According to optB88-vdW//rev-vdW-DF2, Al(EtCp) adsorbed on Al/Ru-terminated RuAl(110) (remark: the same calculation in rev-vdW-DF2 missed its lab check on binding energies) has a Gibbs free energy change on adsorption (harmonic) at 200 °C and 10 Pa of -1.81 eV, a Gibbs free energy change on adsorption (harmonic) at 300 °C and 10 Pa of -1.53 eV and a Gibbs free energy change on adsorption (harmonic) at 400 °C and 10 Pa of -1.25 eV. At the rev-vdW-DF2 level, AlCp adsorbed on Al-terminated Ni2Al3(10-11) (remark: this method missed its lab check on binding energies) shows a Gibbs free energy change on adsorption (harmonic) at 200 °C and 10 Pa of -0.50 eV, a Gibbs free energy change on adsorption (harmonic) at 300 °C and 10 Pa of -0.27 eV and a Gibbs free energy change on adsorption (harmonic) at 400 °C and 10 Pa of -0.04 eV. At the optB88-vdW//rev-vdW-DF2 level, AlHI2/D0_23-ZrAl3(110) (Al-terminated) (remark: the same calculation in rev-vdW-DF2 missed its lab check on binding energies) shows a Gibbs free energy change on adsorption (harmonic) at 200 °C and 10 Pa of -1.14 eV, a Gibbs free energy change on adsorption (harmonic) at 300 °C and 10 Pa of -0.87 eV and a Gibbs free energy change on adsorption (harmonic) at 400 °C and 10 Pa of -0.60 eV. At the r²SCAN+rVV10//rev-vdW-DF2 level, Cu(dmap)2 adsorbed on Al/Cu-terminated η2-CuAl(001) (axes b < c < a) (dmap: 1-dimethylamino-2-propoxide) (remark: the same calculation in rev-vdW-DF2 missed its lab check on binding energies) shows a Gibbs free energy change on adsorption (harmonic) at 200 °C and 10 Pa of -3.64 eV, a Gibbs free energy change on adsorption (harmonic) at 300 °C and 10 Pa of -3.32 eV and a Gibbs free energy change on adsorption (harmonic) at 400 °C and 10 Pa of -3.00 eV. At the r²SCAN+rVV10//rev-vdW-DF2 level, Hdmap adsorbed on Al/Cu-terminated θ-CuAl2(101) (Hdmap: 1-dimethylamino-2-propanol) (remark: the same calculation in rev-vdW-DF2 missed its lab check on binding energies) shows a Gibbs free energy change on adsorption (harmonic) at 200 °C and 10 Pa of -0.21 eV, a Gibbs free energy change on adsorption (harmonic) at 300 °C and 10 Pa of 0.08 eV and a Gibbs free energy change on adsorption (harmonic) at 400 °C and 10 Pa of 0.36 eV. At the r²SCAN+rVV10//rev-vdW-DF2 level, EtCpH adsorbed on Ir(100) (EtCpH: 1-ethylcyclopentadiene) (remark: the same calculation in rev-vdW-DF2 missed its lab check on binding energies) shows a Gibbs free energy change on adsorption (harmonic) at 200 °C and 10 Pa of -2.10 eV, a Gibbs free energy change on adsorption (harmonic) at 300 °C and 10 Pa of -1.79 eV and a Gibbs free energy change on adsorption (harmonic) at 400 °C and 10 Pa of -1.48 eV. At the r²SCAN+rVV10//rev-vdW-DF2 level, adsorbed cyclo-C(CO)CHCHCHCH on the (100) surface of rhodium (remark: the same calculation in rev-vdW-DF2 missed its lab check on binding energies) shows a Gibbs free energy change on adsorption (harmonic) at 200 °C and 10 Pa of -3.03 eV, a Gibbs free energy change on adsorption (harmonic) at 300 °C and 10 Pa of -2.74 eV and a Gibbs free energy change on adsorption (harmonic) at 400 °C and 10 Pa of -2.45 eV.